First-principles data

formula  system  method  remark  initial-state contribution to the Ga 1s binding energy shift from the average over Ga atoms in the defect-free film [eV]  initial-state Ga 1s core-level shift (CLS) from the same atom's binding energy in the pristine structure [eV]
a-InGaZnO₄ at a low density of 4.75 g/cm³  Ga atom (bonded to 4 O; 3.32 Å from the defect) at an O vacancy (charge +2; the missing O was bonded to 3 In; nearest metals In at 2.2 Å, In at 2.3 Å, In at 2.6 Å, Ga at 3.3 Å and Zn at 3.7 Å)  r²SCAN  not checked against measurements; a learned potential made the glass; includes a lasting rearrangement of the glass; without the cell's charged background, about 0.2 eV higher per unit of positive charge; with the core hole its sign may differ  -0.35  -0.22